DFT results

ordered CdTe0.5Se0.5 [P-4m2, No. 115] by DFT-PBE -> density 5.426 g/cm3, mean nearest-neighbor separation 2.747 Å, mean bond length at the Se site for 4-fold coordination 2.715 Å, mean bond length at the Te site for 4-fold coordination 2.843 Å
HfZrTi2O8 [C222] by DFT-PBEsol -> density 5.389 g/cm3, mean nearest-neighbor separation 1.979 Å, unit cell dimension a 5.491 Å, unit-cell parameter b 10.08 Å, lattice parameter c 5.492 Å, mean bond length at the Zr site for 6-fold coordination 2.071 Å
CoBr2Cl [Cmcm, No. 63] by rev-vdW-DF2 -> density 4.417 g/cm3, mean nearest-neighbor separation 2.316 Å, unit cell dimension a 10.87 Å, unit-cell parameter b 6.062 Å, lattice parameter c 5.800 Å, mean bond length at the Cl site for 2-fold coordination 2.234 Å
Ga2In2As3Sb [Pmm2, No. 25] by DFT-PBEsol -> density 5.535 g/cm3, mean nearest-neighbor separation 2.537 Å, unit cell dimension a 4.214 Å, unit-cell parameter b 8.473 Å, lattice parameter c 6.013 Å, mean bond length at the In site for 4-fold coordination 2.663 Å
Na4SeSO8 [F222, No. 22] by DFT-r2SCAN -> density 2.984 g/cm3, mean nearest-neighbor separation 1.783 Å, unit cell dimension a 5.987 Å, unit-cell parameter b 9.914 Å, lattice parameter c 12.41 Å, mean bond length at the Se site for 4-fold coordination 1.645 Å
SnSiGeO6 [P2, No. 3] by DFT (LDA) -> density 3.438 g/cm3, mean nearest-neighbor separation 1.682 Å, unit cell dimension a 5.326 Å, unit-cell parameter b 5.964 Å, lattice parameter c 5.451 Å, conventional-cell β 118.4 degrees
Si4GeC3 [P-43m, No. 215] by DFT-PBEsol -> density 3.615 g/cm3, mean nearest-neighbor separation 1.995 Å, unit cell dimension a 4.665 Å, mean bond length at the C site for 4-fold coordination 1.965 Å, mean bond length at the Ge site for 4-fold coordination 2.210 Å
Co3Ag3Cu3InPd2 [P3m1, No. 156] by DFT-PBEsol -> density 9.277 g/cm3, mean nearest-neighbor separation 2.519 Å, unit cell dimension a 4.812 Å, lattice parameter c 9.092 Å, mean bond length at the In site for 9-fold coordination 2.683 Å, mean bond length at the Pd site for 9-fold coordination 2.702 Å
BaPbN2C2S2Cl2 [Pm] by rev-vdW-DF2 -> density 4.061 g/cm3, mean nearest-neighbor separation 1.975 Å, unit cell dimension a 5.797 Å, unit-cell parameter b 4.460 Å, lattice parameter c 8.539 Å, conventional-cell β 100.2 degrees
Cs4NaLi3Si2O8 [P1, No. 1] by DFT-PBE -> density 4.000 g/cm3, mean nearest-neighbor separation 2.024 Å, unit cell dimension a 5.556 Å, unit-cell parameter b 6.057 Å, lattice parameter c 9.679 Å, mean bond length at the Li site for 4-fold coordination 2.056 Å
SnPb3Se2S2 [Pmm2, No. 25] by DFT-PBEsol -> density 7.473 g/cm3, mean nearest-neighbor separation 2.871 Å, unit cell dimension a 4.216 Å, unit-cell parameter b 8.435 Å, lattice parameter c 6.013 Å, mean bond length at the Pb site for 6-fold coordination 2.999 Å
ZrS2 [Pnma, No. 62] by DFT-r2SCAN -> density 4.738 g/cm3, mean nearest-neighbor separation 2.658 Å, unit cell dimension a 6.834 Å, unit-cell parameter b 3.908 Å, lattice parameter c 8.155 Å, mean bond length at the S site for 3-fold coordination 2.683 Å [measured: ZrS2 (P-3m1): density = 3.82 g/cm³ (pycnometry)]
NaPb2LaTi4O12 [P-42m] by DFT-PBE -> density 6.550 g/cm3, mean nearest-neighbor separation 2.099 Å, unit cell dimension a 5.540 Å, lattice parameter c 7.926 Å, mean bond length at the Pb site for 12-fold coordination 2.817 Å
TaSn2GeO8 [I-42m, No. 121] by DFT-PBE -> density 7.690 g/cm3, mean nearest-neighbor separation 1.980 Å, unit cell dimension a 5.043 Å, lattice parameter c 10.51 Å, mean bond length at the Sn site for 4-fold coordination 2.100 Å, mean bond length at the Ta site for 4-fold coordination 2.101 Å
Sc3AlGa2N6 [C2/m, No. 12] by DFT-PBE -> density 5.109 g/cm3, mean nearest-neighbor separation 2.145 Å, unit cell dimension a 5.396 Å, unit-cell parameter b 9.341 Å, lattice parameter c 5.286 Å, conventional-cell β 109.9 degrees
Li2AlGaTe4 [I-4] by DFT-PBEsol -> density 4.377 g/cm3, mean nearest-neighbor separation 2.651 Å, unit cell dimension a 6.331 Å, lattice parameter c 11.76 Å, mean bond length at the Ga site for 4-fold coordination 2.625 Å, mean bond length at the Al site for 4-fold coordination 2.623 Å
CdFe3O4 [Fmmm, No. 69] by DFT-PBE (remark: not the ground state) -> density 5.725 g/cm3, mean nearest-neighbor separation 1.962 Å, unit cell dimension a 5.847 Å, unit-cell parameter b 6.558 Å, lattice parameter c 10.41 Å, mean bond length at the Fe site for 4-fold coordination 1.939 Å
HfTiO4 [I41/a] by DFT-PBE -> density 7.441 g/cm3, mean nearest-neighbor separation 1.905 Å, unit cell dimension a 4.972 Å, lattice parameter c 10.48 Å, mean bond length at the Hf site for 4-fold coordination 2.138 Å, mean bond length at the Ti site for 4-fold coordination 1.859 Å [measured: HfTiO4 (Pbcn): density = 7.21 g/cm³]
Ga3PN2 [P-1] by DFT-PBEsol -> density 5.222 g/cm3, mean nearest-neighbor separation 1.837 Å, unit cell dimension a 5.839 Å, unit-cell parameter b 5.848 Å, lattice parameter c 6.064 Å, mean bond length at the P site for 4-fold coordination 2.196 Å
CdHg3Zn4Se8 [R3m, No. 160] by DFT-PBE -> density 6.211 g/cm3, mean nearest-neighbor separation 2.538 Å, unit cell dimension a 8.445 Å, lattice parameter c 20.88 Å, mean bond length at the Cd site for 4-fold coordination 2.650 Å, mean bond length at the Hg site for 4-fold coordination 2.671 Å
ordered PdSi0.75Ge0.25 [Pm, No. 6] by DFT-PBEsol -> density 8.140 g/cm3, mean nearest-neighbor separation 2.439 Å, unit cell dimension a 5.590 Å, unit-cell parameter b 3.476 Å, lattice parameter c 6.116 Å, conventional-cell β 90.02 degrees
Ca4Cl5F3 [P-43m, No. 215] by DFT-PBEsol -> density 2.657 g/cm3, mean nearest-neighbor separation 2.691 Å, unit cell dimension a 6.271 Å, mean bond length at the F site for 4-fold coordination 2.692 Å, mean bond length at the Cl site for 4-fold coordination 2.731 Å
Si4Ge3C [P-43m, No. 215] by DFT-PBE -> density 3.853 g/cm3, mean nearest-neighbor separation 2.164 Å, unit cell dimension a 5.284 Å, mean bond length at the C site for 4-fold coordination 2.031 Å, mean bond length at the Ge site for 4-fold coordination 2.386 Å
K6MnCl8 [Fm-3m] by DFT-PBEsol -> density 2.049 g/cm3, mean nearest-neighbor separation 2.829 Å, unit cell dimension a 12.29 Å, mean bond length at the K site for 6-fold coordination 3.103 Å